Computed values

With ωB97M-V//r²SCAN+rVV10, we obtain for the reaction Ru(cymene)(chd·H)* + H2 → Ru(chd·H)(H2)* + cymene (with the co-reactant's H-H bond parted) on amorphous HfO2 with an OH density of 6.7 nm⁻² and an adsorbed O-Ru(cymene)(chd·H)* left by O-H* + Ru(cymene)(chd) (1.19 nm² periodic slab model) (remark: not checked against measurements; a structure isn't fully relaxed; one patch of a glass that a learned potential made) a final-state energy with products adsorbed, relative to reactants at infinite separation of 0.23 eV, a ΔE_rxn (separated reactants → separated products) of 1.10 eV, an energy of the separated products relative to the separated reactants, with surface annealing of 0.51 eV and a desorption energy E_des of the gas-phase product of 0.87 eV. With transition-state theory on optB88-vdW//r²SCAN+rVV10, we obtain for the reaction C3H7Si* → C3H7* + Si* at a full inhibitor layer of trichloro(propyl)silane (bound by Si(nPr)Cl3 → SiC3H7* + 3 Cl*; 1.3 per nm²) on pristine W(110) (1.48 nm² periodic slab model) (remark: r2SCAN+rVV10 missed its lab check on layers' densities and losses; the product can fall back, so it assumes a further step that takes 1 s; the products may lie far above their lowest places; with estimated vibrations) a log₁₀ of the net reaction rate per surface site (s⁻¹) at 150 °C, side reactions ignored of -14.1, a log₁₀ of the net reaction rate per surface site (s⁻¹) at 250 °C, side reactions ignored of -11.4, a log₁₀ of the net reaction rate per surface site (s⁻¹) at 350 °C, side reactions ignored of -9.6 and a log₁₀ of the net reaction rate per surface site (s⁻¹) at 450 °C, side reactions ignored of -8.3. Calculations on H2 adsorbed on amorphous Al2O3 with 7.2 OH per nm² after the reaction O-H* + CoCp(CO)2 → O-Co(CO)2* + CpH (at a gas pressure of 10 Pa, in a 1.11 nm² simulation cell) with transition-state theory on HSE06-D3(BJ)//r²SCAN+rVV10 (remark: not checked against measurements; one patch of a glass that a learned potential made; the slab has a lower form) yield a log10(equilibrium coverage) of the molecularly adsorbed species at 250 °C, as a fraction of sites and with reactions neglected of -7.9. Calculations on the reaction O-H* + Ru(EtCp)2 → O-Ru(EtCp)* + EtCpH (Ru(EtCp)2 = bis(ethylcyclopentadienyl)ruthenium) at a full inhibitor layer of phenol (bound by phenol + OH* → C6H5O* + H2O; 4.1 per nm²), less one molecule per cell, on amorphous SiO2 with 4.1 OH per nm² (1.45 nm² cell) with r²SCAN+rVV10 (remark: not checked against measurements; from a constrained structure, not a true saddle; one patch of a glass that a learned potential made; the slab has a lower form) yield a saddle-point energy relative to the isolated reactants of 5.19 eV and a barrier height measured from the adsorbed state of 6.10 eV. Calculations on the reaction [C6H9]* + RuO4 → [C6H9]O2RuO2* at a full inhibitor layer of 1-hexyne (bound by BuCCH → C6H9* + ½ H2; 5.6 per nm²), less one molecule per cell, on bare (100) face of TiN (at a gas pressure of 10 Pa, in a 1.78 nm² simulation cell) with transition-state theory on optB88-vdW//r²SCAN+rVV10 (remark: not checked against measurements; an unconfirmed saddle; its electronic state is in doubt; other bonds change too; with estimated vibrations) yield a base-10 logarithm of the reverse rate coefficient in s⁻¹ at 250 °C of 11.1 and a log10 of the reactive sticking probability at 250 °C of 0.0. With transition-state theory on ωB97M-V//r²SCAN+rVV10, we obtain for H2 adsorbed on amorphous Ta2O5 with 4.7 OH nm⁻² after the reaction O-H* + MoO2Br2 → O-MoO2Br* + HBr (at a gas pressure of 10 Pa, in a 1.27 nm² simulation cell) (remark: not checked against measurements; one patch of a glass that a learned potential made; the precursor's own reaction is doubtful; the reference surface relaxed to a lower form; the slab has a lower form) a log10(equilibrium coverage) of the molecularly adsorbed species at 250 °C, as a fraction of sites and with reactions neglected of -6.9. With rev-vdW-DF2//r²SCAN+rVV10, we obtain for the reaction MoCl5 → MoCl4* + Cl* at a full inhibitor layer of (dimethylamino)trimethylsilane (bound by SiMe3(NMe2) → SiC5H14N* + ½ H2; 2.0 per nm²) on pristine Cu(100) (1.01 nm² periodic slab model) (remark: not checked against measurements) a final-state energy with products adsorbed, relative to reactants at infinite separation of -1.99 eV. Calculations on dicobalt hexacarbonyl tert-butylacetylene adsorbed on a full inhibitor layer of butanethiol (bound by BuSH → C4H9S* + ½ H2; 5.7 per nm²) on pristine Ru(0001) (1.57 nm² periodic slab model) with transition-state theory on r²SCAN+rVV10 (remark: not checked against measurements; with estimated vibrations) yield a common logarithm of k_des in s⁻¹ for the molecularly adsorbed species leaving intact at 150 °C of 12.2.